1. bare rhodium (111) substrate, band of the in-plane vibration of H bonded to three Rh (the lower in wavenumber of 2 such; one mode per cell) at the reacting site after the step SiH2Cl* → SiH2* + Cl* (earlier: SiH2Cl2 dissociates at its bond to Cl), supercell cross-section 1.0 nm²: r2SCAN+rVV10 (remark: not checked against measurements; the product may have lower forms) IR intensity per cell with the field normal to the surface 0.0 km/mol
2. surface-hydroxylated α-Al2O3(0001) with bridge-bonded OH at an areal density of 15.3 nm⁻², band of the O-H stretch of hydrogen-bonded OH bonded to two Al (the higher in wavenumber of 2 such; one mode per cell) at the reacting site after the step O-H* + (O)2MoF4* → (O)3MoF3* + HF (earlier: MoF6 binds at O-H and loses F as HF, then the grafted group loses F as HF to another O-H), supercell cross-section 1.4 nm²: r2SCAN+rVV10 (remark: not checked against measurements; the product may have lower forms) IR intensity per cell with the field normal to the surface 1.1 km/mol
3. clean h-La2O3(0001) surface, band of the Hf-Cl stretch of Cl bonded to Hf (mixed with the La-O stretch of O bonded to Hf and two La; one mode per cell) at the reacting site after the step HfCl4 → HfCl3* + Cl*, supercell cross-section 1.2 nm²: PBEsol (remark: not checked against measurements; other bonds also changed, which the equation doesn't show; the product may have lower forms; rough, from few k-points) IR intensity per cell summed over both in-plane directions 42 km/mol
4. hydroxylated m-HfO2(-111) surface (OH coverage: 2.3 nm⁻² terminal, 2.3 nm⁻² bridging), band of the O-H stretch of hydrogen-bonded OH bonded to two Hf (one mode per cell) at the reacting site before the step O-H* + AlMe3 → O-AlMe2* + CH4, supercell cross-section 1.3 nm²: PBEsol (remark: not checked against measurements) IR intensity per cell with the field normal to the surface 47 km/mol
5. a-Si3N4 with 4.3 NH2 sites/nm² and 4.3 NH sites/nm², band of the rock of NH2 bonded to Si (4 modes per cell) at the reacting site after the step N-H* + SiMe3(NMe2) → N-SiMe3* + HNMe2, supercell cross-section 1.2 nm²: PBEsol (remark: not checked against measurements; one small patch, and a learned potential made the glass; the product may have lower forms; rough, from few k-points) IR intensity per cell summed over both in-plane directions 500 km/mol
6. bare aluminum (111) substrate, band of the C-O stretch of CO bonded to Ru (the lower in wavenumber of 2 such; one mode per cell) at the reacting site after the step Ru(dmbd)(CO)3 → Ru(dmbd)(CO)2* + CO* (dmbd = 2,3-dimethylbutadiene), supercell cross-section 1.1 nm²: rev-vdW-DF2 (remark: not checked against measurements; the product may have lower forms) IR intensity per cell with the field normal to the surface 0.2 km/mol
7. amorphous InGaZnO4 surface model (OH coverage = 6.9 nm⁻²), band of the antisymmetric Sn-C stretch of CH3 bonded to Sn (2 modes per cell) at the reacting site before the step O-SnMe3* + H2O → O-SnMe2(OH)* + CH4 (earlier: SnMe4 binds at O-H and loses Me as CH4), supercell cross-section 1.2 nm²: rev-vdW-DF2 (remark: not checked against measurements; one small patch, and a learned potential made the glass) IR intensity per cell with the field normal to the surface 5.4 km/mol
8. TMS-functionalized SiO2(101) (α-cristobalite, 2.4 OTMS and 2.4 OH per nm²), band of the rock of CH3 bonded to Si (mixed with the antisymmetric Si-C stretch of CH3 bonded to Si; motion of the slab's own bonds; the 3rd highest in wavenumber of 3 such; 9 modes per cell), supercell cross-section 1.6 nm²: rev-vdW-DF2 (remark: not checked against measurements; one of several forms of this termination; less sure, as it couples to atoms that were held) IR intensity per cell with the field normal to the surface 2.6 km/mol
9. fully passivated Si(100)-2×1 with one NH2 on each dimer atom along one side of the row and one H on each along the other, band of the scissor of NH2 bonded to Si (2 modes per cell) at the reacting site before the step N-H* + Hf(NEtMe)4 → N-Hf(NEtMe)3* + HNEtMe, supercell cross-section 1.2 nm²: rev-vdW-DF2 (remark: not checked against measurements) IR intensity per cell with the field normal to the surface 16 km/mol
10. clean (2 × 1) Ge(001) surface, band of the umbrella of SiH3 bonded to Si (one mode per cell) at the reacting site after the step Si2H6(g) → Si2H5* + H* (at neighbouring atoms of two dimers in one row (bare Ge and bare Ge)), supercell cross-section 2.6 nm²: PBEsol (remark: not checked against measurements; the product may have lower forms) IR intensity per cell with the field normal to the surface 1.2 km/mol
11. Ir(111) covered by a quarter monolayer of fcc-hollow O in a (2×2) structure, band of the C-C stretch of CH bonded to two C and Ru (mixed with the bend of CH bonded to two C and Ru; C-C stretch of CH2 bonded to two C; the highest in wavenumber of 4 such; one mode per cell) at the reacting site after the step Ru(EtCp)2 → C14H17Ru* + H* (Ru(EtCp)2 dissociates at a C-H bond of an ethyl's CH3), supercell cross-section 1.0 nm²: PBEsol (remark: not checked against measurements; the product may have lower forms) IR intensity per cell with the field normal to the surface 0.4 km/mol
12. bare AlN(10-10), band of the antisymmetric Al-N stretch of N bonded to three Al and Hf (the 3rd highest in wavenumber of 3 such; one mode per cell) at the reacting site after the step Hf(NMe2)4 → Hf(NMe2)3* + NMe2*, 0.9 nm² cell: rev-vdW-DF2 (remark: not checked against measurements; the product may have lower forms) IR intensity per cell with the field normal to the surface 0.7 km/mol
13. bare cobalt (0001) substrate, band of the C-C stretch of CH bonded to two C (mixed with the bend of CH bonded to two C and Co; the highest in wavenumber of 4 such; 2 modes per cell) at the reacting site after the step aniline → NHPh* + H* (aniline dissociates at a bond to H), supercell cross-section 0.8 nm²: r2SCAN+rVV10 (remark: not checked against measurements; the product may have lower forms) IR intensity per cell with the field normal to the surface 1.2 km/mol
14. bare molybdenum (110) substrate, band of the rock of CH3 bonded to three Mo (mixed with the torsion of CH3 bonded to three Mo; the lower in wavenumber of 2 such; one mode per cell) at the reacting site after the step AlMe2(OiPr) → AlMe(OiPr)* + Me*, supercell cross-section 1.1 nm²: r2SCAN+rVV10 (remark: not checked against measurements; the product may have lower forms) IR intensity per cell with the field normal to the surface 0.0 km/mol
15. Si0.5Ge0.5(100)-(2×1), with one H on each dimer atom, band of the Si-H stretch of SiH bonded to Ge and two Si (mixed with the Si-H stretch of SiH bonded to two Ge and Si; Si-H stretch of SiH bonded to three Ge; one mode per cell), 1.2 nm² cell: r2SCAN+rVV10 (remark: not checked against measurements; one random arrangement of the alloy) IR intensity per cell with the field normal to the surface 3.3 km/mol
16. OH-terminated 4H-SiC(0001) (one OH per surface Si atom), band of the torsion of OH bonded to Si (mixed with the motion of the slab's own bonds; 3 modes per cell) at the reacting site before the step O-H* + HfCl4 → O-HfCl3* + HCl, supercell cross-section 1.0 nm²: rev-vdW-DF2 (remark: not checked against measurements; an idealized termination; less sure, as it couples to atoms that were held) IR intensity per cell with the field normal to the surface 0.1 km/mol